RhScAs (P-62m, #189) by MACE-MPA-0 (machine-learned potential) → bulk elastic modulus 150 GPa